- Cs2KLiCl4 (space group P4mm): GGA-PBEsol reciprocal of the direction-averaged inverse hole effective mass 1.864 m0
- palmierite-type Sr$_{3}$V$_{2}$O$_{8}$: GGA-PBEsol (remark: doubtful) reciprocal of the direction-averaged inverse hole effective mass 1.943 m0
- Ga$_{3}$ScO$_{6}$ (space group R$\bar{3}$): GGA-PBE reciprocal of the direction-averaged inverse hole effective mass 1.952 m0
- tetragonal I6 Na2 Pd1 (space group I4/mmm, tetragonal): r²SCAN (remark: doubtful: the gap is so narrow that the bands may be inverted) reciprocal of the direction-averaged inverse hole effective mass 0.908 m0